Calculated properties

The (311) surface of L12 NbZn3 (Pm-3m) was studied in r2SCAN+rVV10, where its surface energy per unit area equals 2.41 J/m². Within r2SCAN+rVV10, a (01-12) slab of CoRa4O6 (R-3c) (spin polarization neglected) is found to have a surface energy per unit area of 0.88 J/m². A (11-21) slab of Ni3Ta2Ge (P6_3/mmc) was studied in r2SCAN meta-GGA, where its surface energy per unit area equals 2.54 J/m². Within r2SCAN meta-GGA, a (114) slab of Al4PtTb2Si2 (I4/mmm) is found to have a surface energy per unit area of 1.22 J/m². A (110) slab of Sr8Sb4OF2 (I4/mmm) was studied in r2SCAN+rVV10, where its surface energy per unit area equals 0.72 J/m². A (321) slab of AgCs (Pm-3m) was studied in r2SCAN meta-GGA, where its surface energy per unit area equals 0.09 J/m². Within r2SCAN meta-GGA, the (210) surface of CaIrGa3 (Pm-3m) is found to have a surface energy per unit area of 1.20 J/m². A (10-11) slab of Sn2InPt2 (P6_3/mmc) was studied in r2SCAN meta-GGA, where its surface energy per unit area equals 0.99 J/m². Within r2SCAN meta-GGA, a (111) slab of Rh3HfB (Pm-3m) is found to have a surface energy per unit area of 2.24 J/m². Within r2SCAN+rVV10, a (101) slab of ScTe2 (Pnma) is found to have a surface energy per unit area of 0.43 J/m². A (01-12) slab of MoSc16Bi15S48 (R3) was studied in r2SCAN meta-GGA, where its surface energy per unit area equals 0.39 J/m². Within r2SCAN meta-GGA, a (11-1) slab of FeHg4Ag8Ge3O16 (C2) is found to have a surface energy per unit area of 0.50 J/m². A (150) slab of AuTlBr3 (Cmc2_1) was studied in r2SCAN+rVV10, where its surface energy per unit area equals 0.27 J/m². Within r2SCAN+rVV10, a (0001) slab of PbHf4C3 (P6_3/mmc) is found to have a surface energy per unit area of 1.77 J/m². Within r2SCAN+rVV10, a (100) slab of SbS (P2_1/c) is found to have a surface energy per unit area of 0.24 J/m². The (11-3) surface of Cd3UO6 (P21/c) was studied in r2SCAN meta-GGA, where its surface energy per unit area equals 0.91 J/m². A (323) slab of ZnHg3Mg8Se12 (P1) was studied in r2SCAN meta-GGA, where its surface energy per unit area equals 0.44 J/m². Within r2SCAN meta-GGA, the (201) surface of γ-ZrH (P42/mmc) is found to have a surface energy per unit area of 1.78 J/m². Within r2SCAN meta-GGA, a (021) slab of FeBe15O16 (Cm) is found to have a surface energy per unit area of 1.35 J/m². A (10-11) slab of Au6PtBa12 (R-3) was studied in r2SCAN meta-GGA, where its surface energy per unit area equals 0.39 J/m². A (010) slab of Zn9Ni3Sm (C2/m) (spin polarization neglected) was studied in r2SCAN meta-GGA, where its surface energy per unit area equals 1.42 J/m². Within r2SCAN meta-GGA, a (112) slab of Pd5TiSi (P4/mmm) is found to have a surface energy per unit area of 1.62 J/m². Within r2SCAN meta-GGA, a (112) slab of NbRuO4 (I4_1md) is found to have a surface energy per unit area of 1.50 J/m². A (31-2) slab of Ti4HfN4 (C2/m) was studied in r2SCAN+rVV10, where its surface energy per unit area equals 1.90 J/m².